Crystal & Symmetry & System & Theory & Remark & Result \\
\hline
transition state of the gas-phase abstraction Al(N(CH3)2)3 + H → Al(CH3NCH2)(N(CH3)2)2 + H2 & - & on the doublet surface & ωB97X-D3(BJ) & - & C-H distance (breaking bond) 1.26 Å; C-H Mayer bond order (breaking bond) 0.62; H-H distance (forming bond) 1.07 Å; H-H Mayer bond order (forming bond) 0.34 \\
reaction Co(iPr-amd)2(g) + 2 SiH4(g) → CoSi2(s) + 6 C2H4(g) + 4 HCN(g) + 7 H2(g) & - & iPr-amd: N,N'-diisopropylacetamidinate & r²SCAN+rVV10//rev-vdW-DF2 & this method missed its lab check, putting depositions too far uphill & electronic reaction energy 11.84 eV; reaction free energy with each gas at 1 bar (200 °C) 0.43 eV; reaction free energy with each gas at 1 bar (300 °C) -1.61 eV; reaction free energy with each gas at 1 bar (400 °C) -3.65 eV \\
C-type yttrium oxide & - & $\mathrm{Ge_{Y}}$-$\mathrm{O_{i}}$ pair, charge 0, spin 1/2, on the Y site with 6 O at a mean 2.28 Å, about C1 symmetry, nucleus: O with 1 Ge at 1.75 Å and 3 Y at 2.43 to 3.03 Å, 2.19 Å from the atom with the most spin & HSE06 & this charge is never the stable one & net p spin on the atom (in its PAW sphere) 0.119 electrons \\
aqueous [Fe(C4H5NO4)(H2O)3]⁺ & - & distorted octahedral, sextet, ligand bound by 1 amine N and 2 carboxyl O; ligand, in any protonation state: iminodiacetate & ωB97M-V/SMD//B3LYP-D4 with no outer waters & - & Wiberg bond order from Fe to the ligand's carboxyl O 0.38; Wiberg bond order from Fe to the ligand's amine N 0.27; lowest Wiberg bond order from Fe to water 0.20; highest Wiberg bond order from Fe to water 0.22 \\
one F atom on suspended monolayer hexagonal BN with a 21.8° tilt boundary composed of pentagon and heptagon rings that has N–N bonds & - & TS for traversing the defect, its two faces distinct once relaxed, one named upper by convention & HSE06-D3(BJ) on r²SCAN+rVV10 geometries & bonds of the sheet break open & net spin moment 1 μB \\
dissociation of adsorbed N$_{2}$ into 2 N adatoms on Ru(10$\bar{1}$5) with NH preadsorbed at 8.9 nm⁻² & - & supercell area of 1.35 nm² & r²SCAN+rVV10//rev-vdW-DF2 & the same calculation in rev-vdW-DF2 missed its lab check on clean surfaces' barriers; the barrier may be too high, as the path starts above the reactants' lowest state & activation barrier from the adsorbed reactant 1.00 eV; energy of the transition state relative to the gas-phase reactant 0.72 eV; energy of the transition state less that on the clean surface, both relative to the gas 1.31 eV \\
vitreous Hf$_{2}$Si$_{2}$O$_{5}$N$_{2}$ & - & reaction Si-N + HCl → Si-Cl + H-N of one molecule with one Si-N bond, once reacted, for a typical 1.7 Å bond whose attacked Si has 2 O and 2 N neighbours and whose leaving N has 3 Si neighbours at 122° and 123° to the bond & r²SCAN+rVV10 & a learned potential made the glass; other bonds change too; the molecule splits at another bond first & Bader charge of the attacked Si 3.12 e; Bader charge of the leaving N -1.96 e; Bader charge of the molecule's Cl -0.77 e; Bader charge of the transferred H 0.47 e \\
an extra O atom in amorphous VN & - & begun with parallel moments, in one cell, at the most stable site, with nearby atoms V 1.94, V 1.99, V 2.07, V 2.29 Å away & PBEsol & a most stable site has a host atom moved to another place, and a lower one may have been missed; a learned potential made the glass & Bader charge of O -1.18 e; rough partial volume of O 2.0 Å³; largest displacement of a host atom (one of N) 2.30 Å \\
InGaZnO$_{4}$ (IGZO) & P2/m & $\mathrm{Al_{Ga}}$-$\mathrm{O_{i}}$ pair, cation-ordered cell, M = 1 μB at charge -1, M = 0 μB at charge -2, metastable structure in charge state -2 & HISS + one-dimensional multiphonon theory with HSE06 coupling & one charge is never the lowest (negative U); the pair isn't bound at some charges; one vibration describes it poorly; from an extrapolated curve; other routes probably dominate; such values missed their lab check badly, and real capture can be far faster & direct multiphonon capture cross-section at 300 K (hole capture at charge -2) 3.2e-20 cm² \\
interfacial Mn in the Rh(111)/N-TaN(0001) coincidence interface (N-terminated TaN, WC structure type) & - & 1 solute per 1.00 nm², 16:13 surface unit cell match, twist angle 13.9°, TaN strain 1.5% and 1.5% & RPBE & the same calculation in r2SCAN missed its lab check; an idealized interface, with no sites tried inside the TaN; the fracture surfaces are metastable & Rice-Wang change in the work of separation per solute atom (negative if embrittling) (solute on the TaN fracture surface) 0.26 eV \\
wurtzite GaN & P63mc & Ge on Ga's site next to Li on Ga's site, charge +1, spin 1, about C1 symmetry & HSE06 & - & net spin on all the Ga atoms -0.04 electrons; net spin on all the Ge atoms 0.00 electrons; net spin on all the Li atoms 0.07 electrons; net spin on all the N atoms 1.97 electrons \\
Cl at the Σ5 (310)[001] symmetric tilt grain boundary in bcc W & - & 1.26 solute atoms/nm² & RPBE & the same calculation in r2SCAN missed its lab check & segregation energy from its most stable site in bulk W (negative if bound) (most stable site) -2.06 eV \\